DFT results

[r2SCAN] NaCl-type lanthanum monoxide: total magnetic moment per atom = 0.00 μB per atom
[r2SCAN] CdTl2I2Cl2 in I4/mmm, #139: total magnetic moment per atom = 0.00 μB per atom
[r2SCAN] Pt2Tl in Fd-3m: total magnetic moment per atom = 0.00 μB per atom
[PBE] LiPd in P-6m2: total magnetic moment per atom = 0.00 μB per atom
[r2SCAN+rVV10] cadmium hypophosphite (Cd(H2PO2)2) in C2/c, #15: total magnetic moment per atom = 0.00 μB per atom
[r2SCAN+rVV10] MgAl2Se4 in I-4: total magnetic moment per atom = 0.00 μB per atom
[PBE] Mn2NCl in Pna21, #33: total magnetic moment per atom = 0.00 μB per atom
[r2SCAN] AuBa2As in R-3m, #166: total magnetic moment per atom = 0.00 μB per atom
[r2SCAN] Hg2Mg3Li4 in R3, #146: total magnetic moment per atom = 0.00 μB per atom
[r2SCAN] YAgTe2 in P-421m, #113: total magnetic moment per atom = 0.00 μB per atom
[r2SCAN+D3] zirconium diiodide (ZrI2) in P-3m1, #164: total magnetic moment per atom = 0.00 μB per atom
[r2SCAN+rVV10] Rb9Te10 in P2/m, #10 (remark: the magnetic order is undecided): total magnetic moment per atom = 0.04 μB per atom
[r2SCAN] VCs3Se4 in I-43m, #217: total magnetic moment per atom = 0.00 μB per atom
[r2SCAN+rVV10] La2SBr2 in R-3m, #166: total magnetic moment per atom = 0.00 μB per atom
[r2SCAN] InRbH2 in Pmma, #51: total magnetic moment per atom = 0.00 μB per atom
[r2SCAN] CsRuSe2 in C2/m: total magnetic moment per atom = 0.00 μB per atom
[PBE] Pt2NiHo3Ge3 in P-62m, #189 (remark: 4f moments left out): total magnetic moment per atom = 0.00 μB per atom
[r2SCAN] Tl2Bi2SnSe6 in P-31m: total magnetic moment per atom = 0.00 μB per atom
[r2SCAN] ThPt2Cu in P63/mmc: total magnetic moment per atom = 0.00 μB per atom
[r2SCAN] In2PtGd in Cmcm, #63: total magnetic moment per atom = 1.82 μB per atom
[r2SCAN+rVV10] LaCs2IO6 in P63mc, #186: total magnetic moment per atom = 0.00 μB per atom
[r2SCAN] RhNiFe2 in Pm-3m, #221: total magnetic moment per atom = 2.04 μB per atom
[r2SCAN] BaAg2Te2 in Pnma, #62: total magnetic moment per atom = 0.00 μB per atom
[r2SCAN+rVV10] brannerite-type cadmium metavanadate in C2/m, #12: total magnetic moment per atom = 0.00 μB per atom